Calculated properties

formula, space group, system, method, remark, result
reaction Rh(CH2CHCHCH2)(Cp)* + O* → Rh(CH2CHCHCH)(Cp)* + OH* on Rh(100), -, -, harmonic transition-state theory on RPBE//rev-vdW-DF2, "an adsorbate's ring lies on the surface, and has nearly left its metal", log10 of the forward rate constant in site⁻¹ s⁻¹ at 200 °C and unit coverages -0.3; log10 of the forward rate constant in site⁻¹ s⁻¹ at 300 °C and unit coverages 1.7; log10 of the forward rate constant in site⁻¹ s⁻¹ at 400 °C and unit coverages 3.2; log10 of the backward rate constant in site⁻¹ s⁻¹ at 300 °C and unit coverages -0.4
interstitial Zr in a-SiN:H with 20 at.% H, -, "q = +2, EF = Eg/2 above the VBM, average of the lowest-energy sites of all cells", PBEsol on r2SCAN geometries, not checked against measurements; the glass is a bond-switching model, formation energy in the Zr-rich limit (bulk Zr reference) 0.22 eV; solution energy relative to a free Zr atom -6.57 eV
α-quartz SiO2, -, "S-Cu pair (S(O)–Cu(i)), charge 0, spin 1/2, about C1 symmetry, nucleus: S with 2 Si at 2.04 to 2.42 Å and 1 Cu at 2.22 Å, part of the defect, 2.22 Å from the atom with the most spin", DD-PBE0 on HSE06 geometries, this charge is never the stable one; the isotropic part lacks core polarization, isotropic component of the sulfur-33 hyperfine interaction 84.2 MHz; uniaxial hyperfine constant (A∥ − a)/2 of sulfur-33 23.9 MHz
W diffusion along the Σ3 (111)[1-10] symmetric tilt grain boundary in fcc Ir, -, -, r2SCAN, this method missed its lab check, ΔE for moving the solute from its most stable bulk Ir site to the segregation site (negative = downhill) -0.08 eV
monoclinic ZrO2, -, "Ga-Nb pair (GaZr–NbZr), lowest formation energy configuration for each q", HSE06, the supercell may bias an open shell's anisotropy; its two charges lie on unlike sites or axes; not checked against measurements, "(0/-1) charge transition level above the VBM at -1.5% hydrostatic volume change 4.175 eV; (0/-1) charge transition level above the VBM at +1.5% hydrostatic volume change 4.101 eV; Fermi level above EV at which the stable charge state changes between 0 and -1, with -2% biaxial strain in the (001) plane 4.336 eV; Fermi level above EV at which the stable charge state changes between 0 and -1, with +2% biaxial strain in the (001) plane 4.000 eV; thermodynamic transition level ε(0/-1) relative to the valence band maximum, uniaxial stress along [100] giving -1% strain 4.178 eV; thermodynamic transition level ε(0/-1) relative to the valence band maximum, uniaxial stress along [100] giving +1% strain 4.079 eV"
Mo diffusing along the (20-21)[1-210] STGB of hcp Ru, -, -, r2SCAN, this method missed its lab check, ΔE for moving the solute from its most stable bulk Ru site to the segregation site (negative = downhill) -0.21 eV
an antiparallel bilayer of MgCl2 on SnS2 in AbC BaC stacking, -, "sites lettered from the bottom, anions in capitals, strained to a common lattice", HSE06-D3(BJ) on r2SCAN+rVV10 geometries, "not checked against measurements; sensitive to the layer spacing, which this method didn't relax", total energy relative to the AbC AcB stacking 0.65 meV per unit cell
iron cluster (n = 3) on a bare AlN(10-10) substrate, -, "minimum-energy configuration found, non-reacted with the surface", PBEsol, the same calculation in r2SCAN+rVV10 missed its lab check, "binding energy per atom relative to isolated adatoms (positive = bound) 0.85 eV; reaction energy for cluster(N) → cluster(N−1) + isolated adatom, all adsorbed 1.03 eV; energy per atom relative to the bulk metal 1.85 eV; binding energy per atom relative to free atoms (positive = bound) 3.81 eV"
Si3Ge (P-4m2) doped with lead to 3.8×10²⁰ cm⁻³ (3.12% of the germanium sites), -, "ordered alloy, neutral dopants in a periodic supercell, undoped r2SCAN lattice parameters, -42m site symmetry", r2SCAN, not checked against measurements, average Pb nearest-neighbor distance 2.570 Å; shift of Pb away from its nominal lattice site 0.00 Å; mean undoped-host bond length at the substitution site 2.396 Å
"thermal ALD of RhAl on Al/Rh-terminated RhAl(110) from RhCp(CO)2, then Al(CH3)3", -, "doses: 10 Pa for 2 s then 100 Pa for 10 s, with 5 s purges", a mean-field microkinetic model on rev-vdW-DF2 (worse than guessing on published processes), "this model missed its lab check; the model has no sink for the precursor's carbon, so any that stays limits growth; no growth of RhAl, with solid C favoured; that may be false, as this functional puts deposition too far uphill", net number of Al atoms deposited per unit area per cycle at 200 °C 0.00 atoms/nm²; net number of Rh atoms deposited per unit area per cycle at 200 °C 0.00 atoms/nm²
"(100) germanium substrate, originally bare with buckled dimers in a p(2×2) pattern, that has taken up 1.6 × 10¹⁴ O atoms cm⁻²", -, "recoil ejection of Ge from the surface, outward kick perpendicular to the surface on the Ge atom (3 Ge-Ge plus 2 Ge-O surface bonds, 0.82 Å below the top atom), 1.28 nm² supercell at 0 K", r2SCAN molecular dynamics, "this method missed its lab check on differences between elements' cohesive energies; from the kinematics of one elastic head-on hit from behind, so not a sputtering threshold", lowest helium ion kinetic energy that can impart the threshold recoil 29.5 eV; lowest neon ion kinetic energy that can impart the threshold recoil 8.58 eV; lowest argon ion kinetic energy that can impart the threshold recoil 6.38 eV; lowest krypton ion kinetic energy that can impart the threshold recoil 5.87 eV; lowest xenon ion kinetic energy that can impart the threshold recoil 6.36 eV; min. e-beam energy for threshold recoil 166 keV
a single Sn adatom on monolayer h-BN, -, -, r2SCAN+rVV10, -, "d(ad–N), shortest, most stable site 2.64 Å; adatom height at the lowest-energy site, relative to the outermost atom of the clean surface 2.83 Å; net Bader charge at the lowest-energy adsorption site 0.03 e; abs(ms) of the adatom from Hirshfeld partitioning, lowest-energy adsorption site 1.67 Bohr magnetons"
the aqueous oxidation of the Si-Ge bond of SiH2(OH)-GeH3 (a cluster model of SiGe) by H2SO5, -, "3 further explicit waters, etchant at 1 mol/L, its parts already together, multistep oxidation", r2SCAN-D4/SMD//B3LYP-D4, this method missed its lab check; a lower path may exist; ωB97M-V's barriers for Ge and SiGe are far above those from measured etch rates, "ΔG‡(25 °C, largest rise from reactants or any earlier minimum) 62.1 kJ/mol; log10 of the per-bond transition state theory rate in s⁻¹ at 25 °C with 1 M preformed etchant complex 1.9"
"aqueous conversion of [ScCl2(OH)(H2O)3] (distorted octahedral, singlet) to [ScCl2(OH)(H2O)4] (pentagonal bipyramidal, singlet)", -, H₂O(l) used to balance the equation, ωB97M-V/SMD//B3LYP-D4 with no outer waters, not checked against measurements, standard Gibbs free energy change at 25 °C 28.1 kJ/mol
bare (101) surface of anatase TiO2, -, "W atom (bonded to 6 C) of intact adsorbed W(CO)6, adsorbate coverage of 0.86 per nm²", PBEsol ΔSCF on r2SCAN+rVV10 geometries, "its lab check passed, but had no case like this; its calibration, in a metal, may not carry over; less sure for a transition metal in a compound", "W 4f7/2 core-level binding energy (CLBE, from the surface's pre-adsorption vacuum level, aligned to one measured peak) 37.73 eV"
α-Al2O3, R-3c, "C on O's site next to F on O's site, charge -3, atom: C with 5 Al at 1.89 to 2.07 Å, part of the defect", r2SCAN ΔSCF, such values missed their lab check, "initial-state term of ΔEB(C 1s) (reference: C on the Al site, defect charge +1) -12.39 eV"
single interstitial Zn atom in a-Zr2Al2O7, -, "in the 0 charge state, mean over the most stable site of each cell", r2SCAN+rVV10 on r2SCAN geometries, not checked against measurements; a learned potential made the glass; charge or spin leaves the guest in some cells, formation energy in the Zn-rich limit (bulk Zn reference) 1.87 eV; solution energy relative to a free Zn atom 0.18 eV
bare Cu(100), -, "ordered monolayer of the alcohol C8H18O (R-OH → RO* + ½ H2, R = octyl), 5.26 molecules per nm², 2 per cell", rev-vdW-DF2, -, total number of gauche linkages in the tails 0 per cell; average number of molecule–surface bonds 3 per molecule; mean molecule–substrate oxygen–copper bond distance 2.10 Å
"Ru/o-Hf0.5Zr0.5O2/Ru stack in short circuit ((001)-oriented Pca2_1 film, (0001)-oriented metal)", -, "8 cation planes thick, ordered alloy, hcp Ru strained to fit the film, abrupt single-domain model, polarization counted from cubic fluorite, polarized from bottom to top, with one O vacancy in the outermost layer at the top interface, one per 79 Å², neutral cell, planes counted from the interface that the polarization points away from", r2SCAN+rVV10, not checked against measurements; the electrode is strained by up to 5.9%, out-of-plane polar cation–anion displacement in cation layer 2 0.29 Å; out-of-plane polar cation–anion displacement in cation layer 3 0.30 Å; out-of-plane polar cation–anion displacement in cation layer 4 0.30 Å; out-of-plane polar cation–anion displacement in cation layer 5 0.31 Å; out-of-plane polar cation–anion displacement in cation layer 6 0.31 Å; out-of-plane polar cation–anion displacement in cation layer 7 0.33 Å
zircon-type ZrSiO4, -, "Al-F pair (AlSi–FO), lowest formation energy configuration for each q", HSE06, the supercell may bias an open shell's anisotropy; not checked against measurements, "formation energy change ΔE_form at the VBM for defect charge -1 and a -1.5% hydrostatic change in cell volume 198 meV; formation energy change ΔE_form at the VBM for defect charge -1 and a +1.5% hydrostatic change in cell volume -199 meV; change in defect formation energy at -2% biaxial strain in the (001) plane for charge state -1, with the Fermi level at the VBM 268 meV; change in defect formation energy at +2% biaxial strain in the (001) plane for charge state -1, with the Fermi level at the VBM -245 meV; formation enthalpy change of the defect in charge state -1 with uniaxial loading along [100] to -1% strain, preferred orientation, Fermi energy at the valence-band edge 43 meV; formation enthalpy change of the defect in charge state -1 with uniaxial loading along [100] to +1% strain, preferred orientation, Fermi energy at the valence-band edge -78 meV"
the aqueous oxidation of the Ge-H bond of GeH3-H by H2O2 with HCl, -, "3 further explicit waters, etchant at 1 mol/L, its parts already together, one-step oxidation", PBE0-D3(BJ)/SMD//B3LYP-D4, "this method missed its lab check; the change with temperature is unreliable; B3LYP-D4 and ωB97M-V disagree, so the saddle may be misplaced; ωB97M-V's barriers for Ge and SiGe are far above those from measured etch rates", log10 of the per-bond transition state theory rate in s⁻¹ at 80 °C with 1 M preformed etchant complex -4.4
bixbyite La2O3, -, P at an interstitial site (P(i)), HSE06, a lower state may be missing; this method missed its lab check, maximum stable charge state 5 e; lowest thermodynamically stable charge state -3 e
gaseous CrO2Cl(NH2), -, name: amidochlorodioxochromium, binary-encounter-Bethe (BEB) theory on G0W0 levels//ωB97X-D3(BJ), not checked against measurements, maximum total electron-impact ionization cross section 12.3 Å²; electron energy at the ionization cross section maximum 86 eV
extra Y atom in organosilicate glass (SiCOH) with one methyl group to each Si, -, "charge state +1, averaged over cells", HSE06 on r2SCAN geometries, not checked against measurements; the glass is a bond-switching model; a saddle is unconfirmed; a lower path may be missing, "effective migration barrier over 10 Å, measured from the lowest site 4.60 eV"